{"compound": "(110)-oriented Ni2MgSn surface", "space_group": "Fm-3m, cubic", "system": "d_slab = 6.5 Å", "method": "DFT-PBE", "density of states within about 0.2 eV of the Fermi level [states/eV per atom]": 0.603}
{"compound": "(001)-oriented rock salt ZrN surface", "system": "d_slab = 9.1 Å", "method": "revPBE", "density of states within about 0.2 eV of the Fermi level [states/eV per atom]": 0.451}
{"compound": "(10-10)-oriented hexagonal close-packed Tc surface", "system": "d_slab = 9.4 Å", "method": "DFT-PBEsol", "density of states within about 0.2 eV of the Fermi level [states/eV per atom]": 1.077}
{"compound": "TiCrO4", "space_group": "Cmmm, orthorhombic", "method": "DFT-PBE", "density of states within about 0.2 eV of the Fermi level [states/eV per atom]": 0.281, "spin polarisation near the Fermi level [%]": 100, "largest spin moment on one atom [μB]": 1.989}
{"compound": "(110)-oriented Mo2Co2Ni surface", "space_group": "I4/mmm, tetragonal", "system": "d_slab = 5.5 Å", "method": "DFT-PBEsol", "density of states within about 0.2 eV of the Fermi level [states/eV per atom]": 1.418, "spin polarisation near the Fermi level [%]": -48.25, "largest spin moment on one atom [μB]": 1.445}
{"compound": "CuFeI4", "space_group": "P2/m, monoclinic", "system": "2D form, 1L", "method": "rev-vdW-DF2", "density of states within about 0.2 eV of the Fermi level [states/eV per atom]": 1.028, "spin polarisation near the Fermi level [%]": -43.70, "largest spin moment on one atom [μB]": 3.410}
{"compound": "(111)-oriented AuCu3-type YIn3 surface", "space_group": "Pm-3m, cubic", "system": "d_slab = 10.5 Å", "method": "r2SCAN+rVV10", "remark": "doubtful", "density of states within about 0.2 eV of the Fermi level [states/eV per atom]": 0.478}
{"compound": "(11-20)-oriented CaAl2Si2 surface", "space_group": "P-3m1, trigonal", "system": "d_slab = 6.2 Å", "method": "DFT-PBE", "density of states within about 0.2 eV of the Fermi level [states/eV per atom]": 0.261}
{"compound": "(111)-oriented body-centered cubic K surface", "system": "d_slab = 10.6 Å", "method": "RPBE", "density of states within about 0.2 eV of the Fermi level [states/eV per atom]": 0.982}
{"compound": "Sr2MnO4", "system": "(001)-oriented film, ≈12-Å-thick layer", "method": "DFT (LDA)", "remark": "not the ground state; doubtful", "density of states within about 0.2 eV of the Fermi level [states/eV per atom]": 0.141, "spin polarisation near the Fermi level [%]": 92.05}
{"compound": "ZrSiC2", "space_group": "Pmc2_1, orthorhombic", "method": "DFT-PBE", "remark": "doubtful", "density of states within about 0.2 eV of the Fermi level [states/eV per atom]": 0.032}
{"compound": "PdNiInSb", "space_group": "Pmn2_1, orthorhombic", "method": "DFT (LDA)", "density of states within about 0.2 eV of the Fermi level [states/eV per atom]": 0.363}
{"compound": "NbSe2", "space_group": "P63/mmc", "system": "sheet, 1 layer", "method": "PBE+D3(BJ)", "density of states within about 0.2 eV of the Fermi level [states/eV per atom]": 0.888}
{"compound": "TiS", "system": "(11-20)-oriented film, thickness ~8 Å, Se replacing the outermost S atoms", "method": "BLYP", "density of states within about 0.2 eV of the Fermi level [states/eV per atom]": 0.873, "largest spin moment on one atom [μB]": 0.011}
{"compound": "AuIn", "space_group": "P4/mmm", "system": "(110) surface, 8.0 Å film", "method": "DFT (r2SCAN)", "density of states within about 0.2 eV of the Fermi level [states/eV per atom]": 0.289}
{"compound": "(100)-oriented TiMoN surface", "space_group": "Imma, orthorhombic", "system": "d_slab = 4.1 Å", "method": "DFT-PBEsol", "density of states within about 0.2 eV of the Fermi level [states/eV per atom]": 0.990}
{"compound": "(0001)-oriented MnCo2 surface", "space_group": "P-3m1, trigonal", "system": "d_slab = 5.9 Å", "method": "DFT-PBEsol", "remark": "doubtful", "density of states within about 0.2 eV of the Fermi level [states/eV per atom]": 1.548}
{"compound": "(11-20)-oriented WC-type NbN surface", "space_group": "P-6m2, hexagonal", "system": "d_slab = 8.8 Å", "method": "AM05", "density of states within about 0.2 eV of the Fermi level [states/eV per atom]": 0.541}
{"compound": "TmZn", "space_group": "Pm-3m", "system": "(110) surface, 4.9 Å film", "method": "DFT (LDA)", "density of states within about 0.2 eV of the Fermi level [states/eV per atom]": 5.396, "spin polarisation near the Fermi level [%]": -85.66, "largest spin moment on one atom [μB]": 1.159}
{"compound": "NbAlMo", "space_group": "P3m1, trigonal", "method": "revPBE", "density of states within about 0.2 eV of the Fermi level [states/eV per atom]": 0.543, "mean Fermi velocity [10⁵ m/s]": 4.067}
{"compound": "WGe2", "space_group": "I4/mmm", "method": "r2SCAN+rVV10", "density of states within about 0.2 eV of the Fermi level [states/eV per atom]": 0.207, "mean Fermi velocity [10⁵ m/s]": 4.745}
{"compound": "B20 NiSi", "method": "DFT-PBEsol", "density of states within about 0.2 eV of the Fermi level [states/eV per atom]": 0.331}
{"compound": "PdNiGe2", "space_group": "P21/m", "system": "(010) surface, 3.5 Å film", "method": "DFT-PBEsol", "remark": "doubtful", "density of states within about 0.2 eV of the Fermi level [states/eV per atom]": 0.657}
{"compound": "(100)-oriented ε-Cu3Sn surface", "space_group": "Pmmn, orthorhombic", "system": "d_slab = 4.3 Å", "method": "DFT-PBEsol", "density of states within about 0.2 eV of the Fermi level [states/eV per atom]": 0.511}